Simulation summary

MACE-MPA-0 (machine-learned potential) gives WPtCu (space group #107) a C44 of 138.1 GPa, a Hill-averaged Poisson ratio of 0.324, a polycrystalline longitudinal sound velocity of 4.510 km s⁻¹, a transverse sound velocity vt of the polycrystalline aggregate of 2.300 km s⁻¹ and a Debye temperature derived from elastic moduli of 315.1 K.
vdW-DF-cx predicts that Zr2S (space group #164) has a lowest optical phonon frequency at Γ (imaginary shown as negative) of 126.6 1/cm.
PET-OMat-S (machine-learned potential) predicts that Ca2MgBiAs (space group Cmc21) has a Voigt–Reuss–Hill shear modulus of 25.53 GPa, an isotropic Young's modulus in the Voigt–Reuss–Hill (VRH) scheme of 62.27 GPa, a Hill-averaged Poisson ratio of 0.220, a polycrystalline longitudinal sound velocity of 3.952 km s⁻¹, a transverse sound velocity vt of the polycrystalline aggregate of 2.369 km s⁻¹ and a Debye temperature derived from elastic moduli of 255.9 K.
TASK predicts that Hg2Zn4S5Se (space group R3m) (+2% biaxial strain in the (0001) plane) has a calculated direct gap Eg,dir of 1.657 eV.
r2SCAN meta-GGA gives Ba2Sr2Ag (space group #123) (at the lattice parameters of Ba2Sr2Cu) a mean density of states in a window of roughly ±0.2 eV centred on EF of 0.940 states/eV per atom, a ħω_p (directional average) of 2.441 eV, an ωp (basal plane) of 2.438 eV, a ħω_p,c of 2.447 eV, an orientation-averaged ρλ product of 30.98 10⁻¹⁶ Ω m² and an in-plane ρ0 × λ (⊥ c) of 32.22 10⁻¹⁶ Ω m².
PET-OMAD-S (machine-learned potential) predicts that PbSi5 (space group #12) ((001) plane strained biaxially by +2.4%, remaining dimensions unchanged) has a lowest optical phonon frequency at Γ (imaginary shown as negative) of 43.11 1/cm.
HSE06 hybrid DFT predicts that Pd2MgCu3 (space group #123) (at the lattice parameters of Pd2AgCu3) has a mean density of states in a window of roughly ±0.2 eV centred on EF of 0.255 states/eV per atom.
evGW@r²SCAN predicts that wolframite-type GaTaO4 (space group P2/c) (+2.4% biaxial strain in the (001) plane) has a calculated direct gap Eg,dir of 6.070 eV.
DFT (PBEsol) gives Ca3Ag2Zn2P4 (space group #164) a mean atomic volume of 20 A^3/atom.
HSE06 hybrid DFT gives VWGe2Si2 (space group C2/m) a mean atomic volume of 14 A^3/atom.
r2SCAN meta-GGA predicts that Sc2S2Te (space group Immm) (+4.5% biaxial strain in the (100) plane) has a calculated band-gap energy of 0.9 eV.
DFT (PBEsol) predicts that NaAg3TiSe4 (space group #215) has a formation energy of -0.6 eV per atom.
TPSS gives ScNiAl (space group #194) a calculated band-gap energy of 0.0 eV.
r2SCAN meta-GGA predicts that AgCuIn4 (space group #123) has a mean density of states in a window of roughly ±0.2 eV centred on EF of 0.334 states/eV per atom.
PET-OMAD-S (machine-learned potential) gives Ti4PtZn (space group #65) a B0 of 135 GPa.
DFT (PBEsol) predicts that K2Na2ZrS3Se (space group #8) has a Voigt–Reuss–Hill shear modulus of 4.64 GPa, an isotropic Young's modulus in the Voigt–Reuss–Hill (VRH) scheme of 12.68 GPa, a Hill-averaged Poisson ratio of 0.368, a polycrystalline longitudinal sound velocity of 3.266 km s⁻¹ and a transverse sound velocity vt of the polycrystalline aggregate of 1.493 km s⁻¹.